Simulation summary

We ran PBEsol on the band of the C-H stretch of CH3 bonded to N (2 modes per cell) at the reacting site after the step O-HfCl3* + Me2NNH2 → O-HfCl2(NHNMe2)* + HCl (earlier: HfCl4 binds at O-H and loses Cl as HCl) on α-cristobalite SiO<sub>2</sub>(101) slab bearing 4.9 single silanols (≡Si-OH) per square nanometer of surface (1.6 nm² cell) (remark: the product may have lower forms) and found that its average interatomic distance in the bonds that stretch is 1.103 Å.